Calculated properties

SnGe₃Si₂N₈ [Pm, monoclinic] was studied in PBE, where its a-axis length equals 8.073 angstrom, its cell length b equals 3.105 angstrom, its c-axis lattice parameter equals 8.156 angstrom, its crystallographic density Dx equals 4.706 g/cm³, its average distance from each atom to its closest neighbor equals 1.808 angstrom and its lattice angle β of the conventional cell equals 119.4 deg.
Within PBEsol, Ni2AuAg [Pmm2] (-1% uniaxial strain along [100]) is found to have an a-axis length of 2.689 angstrom, a cell length b of 4.329 angstrom, a c-axis lattice parameter of 4.729 angstrom, a crystallographic density Dx of 12.73 g/cm³, an average distance from each atom to its closest neighbor of 2.662 angstrom and a shortest Ag–neighbor distance in the first coordination shell of 2.682 angstrom.